Formula; Symmetry; Case; Functional; Remark; Result
amorphous HfO2 on monolayer WS2; -; "S atom (bonded to 3 W at 2.37 Å; 3.2 Å from the defect's centre; 1.4 Å into the monolayer WS2 from the other interface) at an S vacancy (charge 0; 1.5 Å into the monolayer WS2 from the interface) in a stack"; PBEsol ΔSCF on HSE06+D3(BJ) geometries; "atoms' shifts narrowly missed their lab check; one small model of the interface"; "S 2p core-level shift vs. the average line in pristine monolayer WS2 -0.13 eV; initial-state part of the S 2p shift (relative to the mean line inside the monolayer WS2 without the defect) -0.14 eV; final-state (screening) part of the S 2p shift (relative to the mean line inside the monolayer WS2 without the defect) 0.01 eV"
diamond-cubic germanium; -; substitutional S adjacent to substitutional C (SGe–CGe), at the measured lattice, charge 0, atom: S with 3 Ge at 2.40 Å, part of the defect; PBEsol ΔSCF on r²SCAN geometries; "such values missed their lab check, which had only other elements; one k-point can split like atoms by about 0.3 eV; less sure, as charge may have moved towards the hole"; S 2p binding energy minus that of sulfur substituting for germanium in charge state 0 0.18 eV
2H-molybdenum disulfide; P63/mmc; interstitial H adjacent to a Se atom occupying a S lattice site (H_i–Se_S), 2H polytype, at the measured lattice, charge -1, atom: S with 1 H at 1.44 Å and 3 Mo at 2.43 to 2.73 Å, 1.4 Å from the defect; r²SCAN ΔSCF; such values missed their lab check, which had only other elements; "S 2p core-level shift (CLS) referenced to the ideal bulk crystal 0.06 eV; S 2p BE shift due to initial-state effects, relative to the perfect lattice -0.03 eV; final-state contribution to the S 2p core-level shift relative to the perfect crystal 0.09 eV"